Computed values

Q: What does BEEF-vdW give for Hf2Fe2Ir4CoNi3Ga4 (space group Fmm2) (remark: doubtful: it includes the strain energy of another functional's geometry)?
A: The enthalpy of mixing ΔH_mix from the P-4m2 end members HfFeIr2Co2Ga2 and HfFeIr2Ni2Ga2 is -0.565 meV per atom.